Within HSE, NbMo6 (10-10) (R-3, rhombohedral) (thickness t = 3.4 Å) (remark: doubtful: it includes the strain energy of another functional's geometry) is found to have a γ_surf of 3.3 J/m^2.

Within HSE, TaNb2CrN2 (P4/nmm, tetragonal) is found to have a N(E) within ~0.4 eV of E_F of 0.381 states/eV per atom.

Within GGA-PBEsol, Hf4FePt (P4/mcc) is found to have an elastic stiffness constant C33 of 236.2 GPa, an elastic stiffness constant C44 of 41.30 GPa, a Hill-averaged Poisson ratio of 0.373, an isotropic aggregate V_P of 3.740 km/s, a polycrystalline transverse sound velocity of 1.681 km/s and a Debye temperature derived from elastic moduli of 213.3 K.

CdHgZn2Te4 (010) (Cm, monoclinic) (thickness t = 4.4 Å) was studied in HSE, where its computed minimum direct band gap equals 3.002 eV.